With PBEsol on HSE06 geometries, we obtain for a P dopant on a Ge site next to an Y dopant on a Ge site in α-quartz GeO2 (charge +1, spin 1/2, about C1 symmetry, nucleus: Ge with 4 O at 1.74 Å, 4.42 Å from the atom with the most spin) (remark: a lower, rearranged state exists) a ⁷³Ge quadrupolar coupling constant of 6.92 MHz and a net spin within the atom's Voronoi cell of 0.000 electrons.